Calculated properties

When C14H11CrNO2 [P-1] is calculated with r2SCAN+rVV10, the atomic volume is 9.5 Å^3/atom. When Al2RhNi [Pmma] is calculated with r2SCAN, the atomic volume is 12.6 Å^3/atom. When AgYCaS3 [C2/m] is calculated with r2SCAN, the atomic volume is 22.1 Å^3/atom. When TiVCoAl [F-43m] is calculated with r2SCAN, the atomic volume is 13.6 Å^3/atom.